DFT results

ScGe(001) on an AlSb(110) substrate, fit 2 was studied in r2SCAN+rVV10 (remark: this method failed a lab check: work of separation), where its work of separation equals 1.13 J/m².